Calculated properties

CaIrSi3 (I4mm), (101) surface, ending in Si over Si and Ir by r2SCAN => work function 4.74 eV